Calculations on the Bi_Se defect (site 3 of 3) in ordered MoSe1.5Te0.5 in P3m1 (1-in-12 doping, with -1.5% equibiaxial strain parallel to (0001)) with LDA (remark: doubtful) yield a net μ_spin per cell of 0.282 μB and a max. atomic spin moment ms of 0.048 μB.
Calculations on In3Ga3As4PSb in Pm with PBE yield an In3Ga3As5Sb–In3Ga3P5Sb mixing energy (Pm endmembers as reference) of 3.102 meV atom⁻¹.